Relaxed structures from a DFT study of these cases:
- interstitial C in RuSi (Pm-3m)
- off-center C on Si's site in RuSi (Pm-3m)
- interstitial C next to a vacancy of Ru in RuSi (Pm-3m)

They can include metastable forms and reference structures, such as a clean host or a free molecule. Learned potentials proposed many of the starting structures, and made any amorphous part.

A periodic cell (CRu108Si108), relaxed in r2SCAN:
217
Lattice="8.7415 8.7415 8.7415 -8.7415 8.7415 -8.7415 -8.7415 -8.7415 8.7415" pbc="T T T"
Ru -8.741 5.826 -5.826
Ru -8.741 8.698 -5.784
Si -7.28 7.281 -4.367
Si -7.25 10.198 -4.34
Ru -14.565 2.915 -2.914
Ru -2.918 2.915 -2.914
Ru -8.741 5.826 -2.913
Ru -5.828 5.829 -2.915
Ru -2.913 5.827 -2.913
Ru -5.823 8.74 -2.914
Ru -2.91 8.741 -2.91
Ru -5.823 11.657 -2.914
Ru -2.91 11.656 -2.91
Si -13.091 4.386 -1.472
Si -10.192 4.374 -1.46
Si -7.291 4.374 -1.46
Si -4.391 4.386 -1.472
Si -1.461 4.374 -1.461
Si -7.286 7.286 -1.455
Si -4.371 7.287 -1.454
Si -1.456 7.286 -1.455
Si -4.367 10.198 -1.452
Si -1.455 10.198 -1.453
Si -4.371 13.11 -1.454
Si -1.456 13.111 -1.455
Ru -14.553 2.924 -0.01
Ru -11.647 2.917 -0.003
Ru -8.741 2.915 -0.001
Ru -5.836 2.917 -0.003
Ru -2.93 2.924 -0.01
Ru -8.741 5.83 0.001
Ru -5.832 5.831 0
Ru -2.918 5.828 -0.002
Ru 0 5.829 -0.002
Ru -5.828 8.742 0
Ru -2.914 8.741 0.001
Ru 0 8.742 0.002
Ru -2.914 11.655 0.001
Ru 0 11.655 0.002
Ru 0 14.568 -0.002
Si -15.689 1.457 1.457
Si -13.035 1.457 1.457
Si -10.186 1.457 1.457
Si -7.297 1.457 1.457
Si -4.447 1.457 1.457
Si -1.794 1.457 1.457
C 0 1.457 1.457
Si -13.094 4.383 1.457
Si -10.192 4.375 1.457
Si -7.291 4.375 1.457
Si -4.389 4.383 1.457
Si -1.491 4.401 1.457
Si -7.287 7.289 1.457
Si -4.374 7.29 1.457
Si -1.455 7.287 1.457
Si 1.455 7.287 1.457
Si -4.371 10.198 1.457
Si -1.458 10.198 1.457
Si 1.458 10.198 1.457
Si -4.374 13.107 1.457
Si -1.455 13.109 1.457
Si 1.455 13.109 1.457
Ru -14.565 -2.914 2.915
Ru -2.918 -2.914 2.915
Ru -14.553 -0.01 2.924
Ru -11.647 -0.003 2.917
Ru -8.741 -0.001 2.915
Ru -5.836 -0.003 2.917
Ru -2.93 -0.01 2.924
Ru -14.553 2.924 2.924
Ru -11.647 2.917 2.917
Ru -8.741 2.915 2.915
Ru -5.836 2.917 2.917
Ru -2.93 2.924 2.924
Ru -8.741 5.83 2.913
Ru -5.832 5.831 2.914
Ru -2.918 5.828 2.915
Ru 0 5.829 2.916
Ru -5.828 8.742 2.914
Ru -2.914 8.741 2.913
Ru 0 8.742 2.912
Ru 2.914 8.741 2.913
Ru -2.914 11.655 2.913
Ru 0 11.655 2.912
Ru 2.914 11.655 2.913
Ru 0 2.957 2.957
Si -13.091 -1.472 4.386
Si -10.192 -1.46 4.374
Si -7.291 -1.46 4.374
Si -4.391 -1.472 4.386
Si -1.461 -1.461 4.374
Si -13.094 1.457 4.383
Si -10.192 1.457 4.375
Si -7.291 1.457 4.375
Si -4.389 1.457 4.383
Si -1.491 1.457 4.401
Si -13.091 4.386 4.386
Si -10.192 4.374 4.374
Si -7.291 4.374 4.374
Si -4.391 4.386 4.386
Si -1.461 4.374 4.374
Si 1.461 4.374 4.374
Si -7.286 7.286 4.369
Si -4.371 7.287 4.368
Si -1.456 7.286 4.369
Si 1.456 7.286 4.369
Si -4.367 10.198 4.366
Si -1.455 10.198 4.366
Si 1.455 10.198 4.366
Si -4.371 13.11 4.368
Si -1.456 13.111 4.369
Si 1.456 13.111 4.369
Ru -8.741 -5.826 5.826
Ru -8.741 -2.913 5.826
Ru -5.828 -2.915 5.829
Ru -2.913 -2.913 5.827
Ru -8.741 0.001 5.83
Ru -5.832 0 5.831
Ru -2.918 -0.002 5.828
Ru 0 -0.002 5.829
Ru -8.741 2.913 5.83
Ru -5.832 2.914 5.831
Ru -2.918 2.915 5.828
Ru 0 2.916 5.829
Ru -8.741 5.826 5.826
Ru -5.828 5.829 5.829
Ru -2.913 5.827 5.827
Ru 0 5.829 5.829
Ru 2.913 5.827 5.827
Ru 5.828 5.829 5.829
Ru -5.823 8.74 5.827
Ru -2.91 8.741 5.824
Ru 0 8.742 5.826
Ru 2.91 8.741 5.824
Ru 5.823 8.74 5.827
Ru -2.91 11.656 5.824
Ru 0 11.655 5.826
Ru 2.91 11.656 5.824
Si -7.28 -4.367 7.281
Si -7.286 -1.455 7.286
Si -4.371 -1.454 7.287
Si -1.456 -1.455 7.286
Si -7.287 1.457 7.289
Si -4.374 1.457 7.29
Si -1.455 1.457 7.287
Si 1.455 1.457 7.287
Si -7.286 4.369 7.286
Si -4.371 4.368 7.287
Si -1.456 4.369 7.286
Si 1.456 4.369 7.286
Si -7.28 7.281 7.281
Si -4.35 7.269 7.269
Si -1.451 7.282 7.282
Si 1.451 7.282 7.282
Si 4.35 7.269 7.269
Si 7.28 7.281 7.281
Si -7.25 10.198 7.254
Si -4.352 10.198 7.272
Si -1.451 10.198 7.28
Si 1.451 10.198 7.28
Si 4.352 10.198 7.272
Si 7.25 10.198 7.254
Ru -8.741 -5.784 8.698
Ru -5.823 -2.914 8.74
Ru -2.91 -2.91 8.741
Ru -5.828 0 8.742
Ru -2.914 0.001 8.741
Ru 0 0.002 8.742
Ru -5.828 2.914 8.742
Ru -2.914 2.913 8.741
Ru 0 2.912 8.742
Ru 2.914 2.913 8.741
Ru -5.823 5.827 8.74
Ru -2.91 5.824 8.741
Ru 0 5.826 8.742
Ru 2.91 5.824 8.741
Ru 5.823 5.827 8.74
Ru -8.741 8.698 8.698
Ru -5.811 8.732 8.732
Ru -2.905 8.738 8.738
Ru 0 8.74 8.74
Ru 2.905 8.738 8.738
Ru 5.811 8.732 8.732
Si -7.25 -4.34 10.198
Si -4.367 -1.452 10.198
Si -1.455 -1.453 10.198
Si -4.371 1.457 10.198
Si -1.458 1.457 10.198
Si 1.458 1.457 10.198
Si -4.367 4.366 10.198
Si -1.455 4.366 10.198
Si 1.455 4.366 10.198
Si -7.25 7.254 10.198
Si -4.352 7.272 10.198
Si -1.451 7.28 10.198
Si 1.451 7.28 10.198
Si 4.352 7.272 10.198
Si 7.25 7.254 10.198
Ru -5.823 -2.914 11.657
Ru -2.91 -2.91 11.656
Ru -2.914 0.001 11.655
Ru 0 0.002 11.655
Ru -2.914 2.913 11.655
Ru 0 2.912 11.655
Ru 2.914 2.913 11.655
Ru -2.91 5.824 11.656
Ru 0 5.826 11.655
Ru 2.91 5.824 11.656
Si -4.371 -1.454 13.11
Si -1.456 -1.455 13.111
Si -4.374 1.457 13.107
Si -1.455 1.457 13.109
Si 1.455 1.457 13.109
Si -4.371 4.368 13.11
Si -1.456 4.369 13.111
Si 1.456 4.369 13.111
Ru 0 -0.002 14.568

A periodic cell (CRu108Si107), relaxed in r2SCAN:
216
Lattice="8.7415 8.7415 8.7415 -8.7415 8.7415 -8.7415 -8.7415 -8.7415 8.7415" pbc="T T T"
Si -7.285 7.364 -7.285
Ru -8.772 8.688 -5.797
Ru -5.797 8.688 -5.797
Ru -5.813 11.621 -5.813
Si -10.197 4.371 -4.373
Si -4.373 4.371 -4.373
Si -10.18 7.292 -4.389
Si -7.285 7.275 -4.38
Si -4.389 7.292 -4.389
Si -7.285 10.13 -4.422
Si -4.385 10.184 -4.385
Ru -11.657 2.911 -2.912
Ru -8.741 2.913 -2.91
Ru -5.828 2.913 -2.91
Ru -2.912 2.911 -2.912
Ru -11.654 5.825 -2.915
Ru -8.741 5.825 -2.912
Ru -5.829 5.825 -2.912
Ru -2.915 5.825 -2.915
Ru -8.739 8.741 -2.898
Ru -5.83 8.741 -2.898
Ru -2.917 8.742 -2.917
Ru -2.915 11.652 -2.915
Ru -2.913 14.567 -2.913
Si -10.202 1.457 -1.452
Si -7.285 1.458 -1.452
Si -4.367 1.457 -1.452
Si -10.204 4.367 -1.454
Si -7.285 4.371 -1.457
Si -4.365 4.367 -1.454
Si -10.195 7.283 -1.46
Si -7.285 7.281 -1.455
Si -4.374 7.283 -1.46
Si -1.476 7.302 -1.476
Si -4.376 10.198 -1.461
Si -1.462 10.204 -1.462
Si -1.455 13.113 -1.455
Si -13.127 1.443 -1.442
Si -1.442 1.443 -1.442
Si -1.447 4.36 -1.447
Si -1.438 16.034 -1.438
Ru -11.64 -0.001 0.002
Ru -8.737 -0.002 0.001
Ru -5.832 -0.002 0.001
Ru -2.929 -0.001 0.002
Ru -14.554 2.879 -0.015
Ru -11.663 2.911 0.003
Ru -8.743 2.913 0.002
Ru -5.826 2.913 0.002
Ru -2.906 2.911 0.003
Ru -0.015 2.879 -0.015
Ru -8.743 5.825 0.001
Ru -5.826 5.825 0.001
Ru -2.91 5.829 -0.001
Ru -0.01 5.852 -0.01
Ru -8.741 8.74 0.005
Ru -5.828 8.74 0.005
Ru -2.917 8.744 0
Ru -0.004 8.746 -0.004
Ru -0.002 11.645 -0.002
Ru -2.917 11.654 0
Ru 0.003 14.543 0.003
Ru -0.031 17.429 -0.031
Si -7.285 -1.458 1.457
Si -13.163 1.388 1.457
Si -1.406 1.388 1.457
Si -10.206 1.455 1.457
Si -7.285 1.454 1.457
Si -4.363 1.455 1.457
C 1.457 2.917 1.457
Si -13.101 4.378 1.457
Si -10.204 4.365 1.457
Si -7.285 4.37 1.457
Si -4.366 4.365 1.457
Si -1.468 4.378 1.457
Si 1.457 4.724 1.457
Si -10.195 7.285 1.457
Si -7.285 7.284 1.457
Si -4.375 7.285 1.457
Si -1.471 7.299 1.457
Si 1.457 7.358 1.457
Si -7.285 10.195 1.457
Si -4.375 10.199 1.457
Si -1.461 10.202 1.457
Si 1.457 10.209 1.457
Si -1.456 13.109 1.457
Si 1.457 13.114 1.457
Si -1.448 16.017 1.457
Ru -8.74 -2.916 2.915
Ru -5.829 -2.916 2.915
Ru -11.64 -0.001 2.911
Ru -8.737 -0.002 2.913
Ru -5.832 -0.002 2.913
Ru -2.929 -0.001 2.911
Ru -11.663 2.911 2.911
Ru -8.743 2.913 2.912
Ru -5.826 2.913 2.912
Ru -2.906 2.911 2.911
Ru -0.015 2.879 2.929
Ru -8.743 5.825 2.913
Ru -5.826 5.825 2.913
Ru -2.91 5.829 2.915
Ru -0.01 5.852 2.924
Ru 2.924 5.852 2.924
Ru -8.741 8.74 2.909
Ru -5.828 8.74 2.909
Ru -2.917 8.744 2.914
Ru -0.004 8.746 2.918
Ru 2.918 8.746 2.918
Ru -0.002 11.645 2.916
Ru 2.916 11.645 2.916
Ru -2.917 11.654 2.914
Ru 0.003 14.543 2.911
Ru 2.911 14.543 2.911
Si -10.196 -4.375 4.376
Si -7.285 -4.376 4.376
Si -4.373 -4.375 4.376
Si -10.202 -1.459 4.367
Si -7.285 -1.457 4.367
Si -4.368 -1.459 4.367
Si -1.442 1.443 4.356
Si -10.202 1.457 4.365
Si -7.285 1.458 4.366
Si -4.367 1.457 4.365
Si -10.204 4.367 4.368
Si -7.285 4.371 4.371
Si -4.365 4.367 4.368
Si -1.447 4.36 4.361
Si 1.457 4.378 4.382
Si 4.361 4.36 4.361
Si -10.195 7.283 4.374
Si -7.285 7.281 4.369
Si -4.374 7.283 4.374
Si -1.476 7.302 4.39
Si 1.457 7.299 4.384
Si 4.39 7.302 4.39
Si -4.376 10.198 4.375
Si -1.462 10.204 4.376
Si 1.457 10.202 4.375
Si 4.376 10.204 4.376
Si 1.457 13.109 4.369
Ru -8.739 -5.83 5.835
Ru -5.831 -5.83 5.835
Ru -8.742 -2.913 5.832
Ru -5.827 -2.913 5.832
Ru -8.741 0.002 5.825
Ru -5.828 0.002 5.825
Ru -2.911 0.001 5.825
Ru -8.741 2.913 5.824
Ru -5.828 2.913 5.824
Ru -2.912 2.911 5.826
Ru 0.003 2.911 5.82
Ru 2.911 2.911 5.82
Ru -8.741 5.825 5.826
Ru -5.829 5.825 5.826
Ru -2.915 5.825 5.829
Ru -0.001 5.829 5.824
Ru 2.915 5.829 5.824
Ru -8.739 8.741 5.812
Ru -5.83 8.741 5.812
Ru -2.917 8.742 5.831
Ru 0 8.744 5.831
Ru 2.914 8.744 5.831
Ru 5.831 8.742 5.831
Si -7.285 -4.364 7.273
Si -4.38 -4.382 7.294
Si -7.285 -1.443 7.271
Si -4.352 -1.44 7.265
Si -7.285 1.461 7.28
Si -4.365 1.463 7.279
Si -1.452 1.457 7.281
Si 1.457 1.455 7.277
Si -7.285 4.367 7.286
Si -4.373 4.371 7.286
Si -1.454 4.367 7.279
Si 1.457 4.365 7.279
Si 4.368 4.367 7.279
Si -7.285 7.275 7.293
Si -4.389 7.292 7.303
Si -1.46 7.283 7.288
Si 1.457 7.285 7.288
Si 4.374 7.283 7.288
Si -7.285 10.13 7.336
Ru -5.817 -2.89 8.731
Ru -2.918 -2.913 8.741
Ru -5.824 0.005 8.738
Ru -2.911 0.002 8.742
Ru -5.826 2.903 8.739
Ru -2.91 2.913 8.741
Ru 0.002 2.913 8.74
Ru 2.912 2.913 8.74
Ru -5.831 5.801 8.744
Ru -2.912 5.825 8.742
Ru 0.001 5.825 8.74
Ru 2.913 5.825 8.74
Ru 5.826 5.825 8.742
Ru -5.797 8.688 8.711
Si -4.357 -1.443 10.198
Si -4.367 1.461 10.198
Si -1.452 1.458 10.198
Si -4.372 4.367 10.198
Si -1.457 4.371 10.198
Si 1.457 4.37 10.198
Si 4.371 4.371 10.198
Si -4.38 7.275 10.198
Si -1.455 7.281 10.198
Si 4.369 7.281 10.198
Ru -2.918 -2.913 11.656
Ru -2.911 0.002 11.655
Ru -2.91 2.913 11.655
Ru 0.002 2.913 11.657
Ru 2.912 2.913 11.657
Ru -2.912 5.825 11.654
Ru 5.826 5.825 11.654
Si -1.452 1.457 13.116
Si 1.457 1.455 13.12

A periodic cell (CRu107Si108), relaxed in r2SCAN:
216
Lattice="8.7415 8.7415 8.7415 -8.7415 8.7415 -8.7415 -8.7415 -8.7415 8.7415" pbc="T T T"
Si -7.313 7.329 -7.308
Ru -8.732 5.821 -5.807
Ru -5.833 5.828 -5.827
Ru -5.822 8.741 -5.822
Si -10.194 4.367 -4.359
Si -7.27 4.36 -4.355
Si -7.266 7.285 -4.354
Ru -11.655 2.911 -2.91
Ru -8.742 2.913 -2.91
Ru -5.829 2.913 -2.912
Ru -8.737 5.826 -2.903
Ru -5.823 5.828 -2.909
Ru -2.914 5.829 -2.915
Ru -5.82 8.744 -2.907
Si -10.204 1.453 -1.455
Si -7.288 1.456 -1.457
Si -4.369 1.458 -1.455
Si -10.202 4.367 -1.452
Si -7.283 4.37 -1.452
Si -4.364 4.366 -1.452
Si -1.463 4.366 -1.462
Si -7.28 7.287 -1.451
Si -4.365 7.284 -1.455
Si -1.455 7.281 -1.457
Si -4.366 10.199 -1.455
Si -1.455 10.197 -1.454
Ru -11.667 0 0
Ru -8.754 -0.001 0
Ru -5.85 0.006 0
Ru -2.996 0.032 0
Ru -11.663 2.911 0
Ru -8.75 2.913 0
Ru -5.838 2.917 0
Ru -2.926 2.921 0
Ru -0.018 2.89 0
Ru -8.741 5.827 0
Ru -5.826 5.83 0
Ru -2.912 5.831 0
Ru 0 5.816 0
Ru -5.823 8.742 0
Ru -2.909 8.741 0
Ru -0.001 8.729 0
Ru -2.917 11.649 0
Si -1.412 1.428 1.434
Si 1.355 1.355 1.37
Si -13.117 -1.463 1.462
Si -10.202 -1.455 1.457
Si -7.286 -1.455 1.454
Si -4.388 -1.46 1.49
Si -13.127 1.455 1.459
Si -10.204 1.453 1.455
Si -7.288 1.456 1.457
Si -4.369 1.458 1.455
Si -10.202 4.367 1.452
Si -7.283 4.37 1.452
Si -4.364 4.366 1.452
Si -1.463 4.366 1.462
Si 1.455 4.356 1.459
Si -7.28 7.287 1.451
Si -4.365 7.284 1.455
Si -1.455 7.281 1.457
Si 1.453 7.279 1.455
Si -4.366 10.199 1.455
Si -1.455 10.197 1.454
Si 1.456 10.195 1.457
Si -1.46 13.095 1.49
Si -1.385 -1.385 1.76
Ru -11.654 -2.914 2.915
Ru -8.739 -2.911 2.915
Ru -5.822 -2.914 2.919
Ru -2.904 -2.904 2.922
Ru -11.653 -0.001 2.914
Ru -8.741 0.001 2.914
Ru -5.828 0.001 2.918
Ru -2.92 0.01 2.935
Ru -11.655 2.911 2.91
Ru -8.742 2.913 2.91
Ru -5.829 2.913 2.912
Ru -2.914 2.908 2.914
Ru -0.001 2.919 2.919
Ru 2.909 2.909 2.91
Ru -8.737 5.826 2.903
Ru -5.823 5.828 2.909
Ru -2.914 5.829 2.915
Ru -0.001 5.83 2.914
Ru 2.911 5.828 2.91
Ru -5.82 8.744 2.907
Ru -2.911 8.744 2.915
Ru 0.001 8.742 2.914
Ru -2.914 11.661 2.919
Ru 0.001 11.655 2.918
Ru 2.913 11.654 2.912
Ru 0.027 0.027 2.965
Si -13.109 -4.368 4.371
Si -10.193 -4.373 4.376
Si -7.289 -4.373 4.379
Si -4.385 -4.385 4.393
Si -13.115 -1.451 4.366
Si -10.199 -1.457 4.371
Si -7.287 -1.457 4.374
Si -4.374 -1.453 4.382
Si -1.457 -1.457 4.438
Si -13.115 1.453 4.363
Si -10.198 1.454 4.367
Si -7.286 1.455 4.371
Si -4.381 1.471 4.387
Si -1.457 1.475 4.388
Si 1.481 1.481 4.389
Si -10.194 4.367 4.359
Si -7.27 4.36 4.355
Si -4.368 4.374 4.371
Si -1.451 4.368 4.366
Si 1.453 4.368 4.363
Si -7.266 7.285 4.354
Si -4.373 7.29 4.376
Si -1.457 7.284 4.371
Si 1.454 7.285 4.367
Si -4.373 10.194 4.379
Si -1.457 10.196 4.374
Si 1.455 10.197 4.371
Ru -8.742 -5.822 5.822
Ru -5.833 -5.833 5.831
Ru -8.743 -2.911 5.828
Ru -5.83 -2.913 5.831
Ru -2.916 -2.916 5.836
Ru -11.653 0.002 5.826
Ru -8.741 0.001 5.828
Ru -5.829 -0.001 5.832
Ru -2.915 0.004 5.839
Ru 0.007 0.007 5.849
Ru -11.655 2.92 5.823
Ru -8.74 2.914 5.823
Ru -5.829 2.913 5.829
Ru -2.913 2.918 5.833
Ru 0.002 2.922 5.834
Ru 2.917 2.917 5.831
Ru -8.732 5.821 5.807
Ru -5.833 5.828 5.827
Ru -2.913 5.828 5.827
Ru 0.002 5.83 5.826
Ru 2.92 5.828 5.823
Ru -5.822 8.741 5.822
Ru -2.911 8.74 5.828
Ru 0.001 8.742 5.828
Ru 2.914 8.743 5.823
Ru 5.828 11.65 5.827
Si -7.286 -4.386 7.283
Si -4.385 -4.385 7.295
Si -7.288 -1.463 7.287
Si -4.374 -1.46 7.29
Si -1.455 -1.455 7.296
Si -7.285 1.453 7.284
Si -4.372 1.459 7.29
Si -1.455 1.462 7.29
Si 1.461 1.461 7.291
Si -10.201 4.354 7.252
Si -7.283 4.373 7.286
Si -4.376 4.377 7.29
Si -1.457 4.377 7.286
Si 1.458 4.376 7.286
Si 4.374 4.374 7.276
Si -7.313 7.329 7.308
Si -4.376 7.279 7.28
Si -1.46 7.286 7.285
Si 1.456 7.286 7.288
Si 4.354 7.282 7.252
Si -4.386 10.197 7.283
Ru -5.841 -5.841 8.741
Ru -5.831 -2.922 8.741
Ru -2.917 -2.917 8.741
Ru -5.828 -0.008 8.741
Ru -2.914 0 8.741
Ru 0.002 0.002 8.741
Ru -8.735 2.891 8.741
Ru -5.824 2.904 8.741
Ru -2.912 2.916 8.741
Ru 0 2.919 8.741
Ru 2.913 2.913 8.741
Ru -8.71 5.746 8.741
Ru -5.82 5.816 8.741
Ru -2.91 5.829 8.741
Ru -0.001 5.832 8.741
Ru 2.908 5.825 8.741
Ru 5.782 5.782 8.741
C 7.277 7.277 8.741
Ru -5.852 8.724 8.741
Si -4.385 -4.385 10.188
Si -4.374 -1.46 10.193
Si -1.455 -1.455 10.187
Si -4.372 1.459 10.193
Si -1.455 1.462 10.193
Si 1.461 1.461 10.192
Si -7.283 4.373 10.197
Si -4.376 4.377 10.193
Si -1.457 4.377 10.197
Si 1.458 4.376 10.197
Si 4.374 4.374 10.207
Ru -2.916 -2.916 11.647
Ru -2.915 0.004 11.644
Ru 0.007 0.007 11.634
Ru 0.002 2.922 11.649
Ru -5.829 -0.001 11.651
Ru -2.913 2.918 11.65
Ru 2.917 2.917 11.652
Si -1.457 -1.457 13.045
Si -4.385 -4.385 13.09
Si -4.374 -1.453 13.101
Si -4.381 1.471 13.096
Si -1.457 1.475 13.095
Si 1.481 1.481 13.094
Ru -2.92 0.01 14.548
Ru 0.027 0.027 14.518
Ru -2.904 -2.904 14.561
Si -1.385 -1.385 15.723
Si -1.412 1.428 16.049
Si 1.355 1.355 16.113
